Simulation summary

| formula | case | theory | remark | result |
|---|---|---|---|---|
| OH-covered monoclinic HfO2(-111) (2.3 terminal OH nm⁻², 2.3 bridging OH nm⁻²) | band of the Hf-O stretch of OH bonded to Hf (mixed with the motion of the slab's own bonds; one mode per cell) at the reacting site before the step O-H* + HfBr4 → O-HfBr3* + HBr, 1.3 nm² supercell | r2SCAN+rVV10 | less sure, as it couples to atoms that were held | fraction of the band's vibrational character from the assigned motion 53 % |
| the gas-phase protolysis SiH2I2 + CH3CH2OH → SiH2IOCH2CH3 + HI | - | transition-state theory with Eckart tunneling on ωB97M-V//ωB97X-D3(BJ) | this method missed its lab check on rates | log10 of the bimolecular rate constant in cm³/(molecule·s) at 100 °C (high-pressure limit) -18.0; log10 of the bimolecular rate constant in cm³/(molecule·s) at 200 °C (high-pressure limit) -17.4; log10 of the bimolecular rate constant in cm³/(molecule·s) at 300 °C (high-pressure limit) -16.9; log10 of the bimolecular rate constant in cm³/(molecule·s) at 400 °C (high-pressure limit) -16.6 |